Simulation summary

formula	case	method	remark	shortest interfacial N-W bond, adsorbate N to substrate W [Å]	shortest interfacial O-W bond, adsorbate O to substrate W [Å]	largest change in N-O bond length on adsorption [Å]
NO adsorption complex on clean W(110)	molecular adsorption, coverage 0.88 nm⁻²	r2SCAN+rVV10	at best metastable, as a reacted form is lower in r2SCAN+rVV10	2.02	1.96	0.296